{"formula": "Cu₂VO₃(PO₄)", "sg": "Cm, No. 8", "xc": "constrained RPA (on PBEsol's bands without spin)", "on-site Coulomb repulsion U in the frontier d bands from constrained RPA [eV]": 2.3, "frontier d-band interaction-to-bandwidth ratio U/W (cRPA)": 2.28, "ion-to-ion electron-transfer cost over the orbitals' spread due to hopping": 2.55}
{"formula": "Sm₂MgN₄S", "sg": "P4/nmm, No. 129", "xc": "r2SCAN+rVV10", "ρ [g cm⁻³]": 5.02}
{"formula": "CeMg₂Cd₃Zn", "sg": "Fmm2, No. 42", "xc": "DFT-PBE", "cell volume per atom [Å³/atom]": 23}
{"formula": "AgBiTe₂", "sg": "P6₃mc, No. 186", "xc": "r2SCAN+rVV10", "bulk elastic modulus [GPa]": 55}